Simulation summary

Formula & Symmetry & Theory & Density of states within about 0.2 eV of the Fermi level [states/eV per atom] \\
\hline
CaPd$_2$P$_2$ & I4/mmm & r²SCAN+rVV10 & 0.343 \\